At the r2SCAN+D3(BJ) level, calcium digermanide [P42/mnm, no. 136] (remark: doubtful: it includes the strain energy of another functional's geometry) shows a formation energy of 0.07 eV/atom.

At the PBEsol level, Fe2RuB3 [R32] shows a density of states within about 0.2 eV of the Fermi level of 0.380 states/eV per atom, a shear modulus (Hill average) of 179.2 GPa, a Young's modulus (Hill average) of 452.0 GPa, an elastic constant C11 of 499.0 GPa, an elastic constant C12 of 194.3 GPa and an elastic constant C13 of 199.1 GPa.

According to HSE06, Cu1 In1 Sb1 Se4 [Imma, no. 74] (at the lattice parameters of CuInSbS4) has a calculated band gap of 0.00 eV.

According to HSE06, NaAgMnTe2 [Cm] (at 1.5 GPa) has a calculated band gap of 1.89 eV.